Computed values

[hybrid DFT (HSE06)] MnHfF6 (R-3): total magnetic moment per atom = 0.6 μ_B/atom
[hybrid DFT (HSE06)] Nb2MnTe4 (C2/m), spins 120° spiral: calculated VBM–CBM gap = 0.0 eV